Calculated properties

PBE+D3(BJ) predicts that AuGaSSe [P-6m2] has a formation enthalpy of -0.1 eV/atom.
DFT (PBEsol) gives Nb$_{3}$Mo$_{3}$PtAl [#25] a formation enthalpy of -0.3 eV/atom.